DFT results

Formula	Symmetry	Method	DOS within ~0.2 eV of E$_F$ [states/eV per atom]
Mg$_5$Zn	Amm2, #38	rMS-RPBEl	0.334